crystal & space group & case & functional & remark & result \\
\hline
4H-SiC & P63mc & As on Si's site next to a vacancy of Si, on the hexagonal site of Si and the quasi-cubic site of Si, net spin 1 μB at charge -2 and 0 μB at charge -3, in a metastable form at charge -2 & DD-r²SCAN & such values missed their lab check & relaxation energy (charge -2, from the geometry of charge -3) 0.40 eV; Huang Rhys factor (charge -2, from the geometry of charge -3) 5.3; effective phonon energy (charge -2, along the -2/-3 configuration coordinate) 68 meV; relaxation energy (charge -3, from the geometry of charge -2) 0.43 eV; Huang Rhys factor (charge -3, from the geometry of charge -2) 5.4; effective phonon energy (charge -3, along the -2/-3 configuration coordinate) 73 meV \\
hafnium dioxide & Pca2$_{1}$ & tungsten on the hafnium site (WHf), total spin moment of 3 μB in the -1 charge state and 2 μB in the -2 charge state & DD-r²SCAN & one charge is never the lowest (negative U); such values missed their lab check & relaxation energy (charge -1, from the geometry of charge -2) 1.50 eV; Huang Rhys factor (charge -1, from the geometry of charge -2) 58; effective phonon energy (charge -1, along the -1/-2 configuration coordinate) 22 meV; effective phonon energy (charge -2, along the -1/-2 configuration coordinate) 23 meV; emission width at 0 K (hole capture at charge -2) 0.51 eV \\
β-Si3N4 & P63/m & B on Si's site next to C on Si's site, net spin 2 μB at charge +1 and 1 μB at charge 0, in a metastable form at charge +1 & DD-r²SCAN & from an extrapolated curve; such values missed their lab check & relaxation energy (charge +1, from the geometry of charge 0) 0.97 eV; Huang Rhys factor (charge +1, from the geometry of charge 0) 15 \\
diamond cubic elemental silicon & - & nickel interstitial defect next to substitutional arsenic ($\mathrm{Ni_{i}}$–$\mathrm{As_{Si}}$), total spin moment of 0 μB in the +1 charge state and 1 μB in the 0 charge state & r2SCAN & the pair isn't bound at some charges; depends on the cell's size; such values missed their lab check & relaxation energy (charge +1, from the geometry of charge 0) 0.01 eV; Huang Rhys factor (charge +1, from the geometry of charge 0) 0.67; effective phonon energy (charge +1, along the +1/0 configuration coordinate) 18 meV; relaxation energy (charge 0, from the geometry of charge +1) 0.01 eV; Huang Rhys factor (charge 0, from the geometry of charge +1) 0.65; effective phonon energy (charge 0, along the +1/0 configuration coordinate) 17 meV \\